DFT results

In the lab, LaTe (NaCl type, Fm-3m) at ambient pressure shows a resistivity of 50 μΩ cm. Within r2SCAN meta-GGA, rock salt LaTe (Fm-3m) (at 4.5 GPa) is found to have a resistivity at 300 K of 23.5 μΩ cm.
ordered MoAs0.5P0.5 (P-6m2) was studied in r2SCAN meta-GGA, where its resistivity at 300 K equals 13.5 μΩ cm.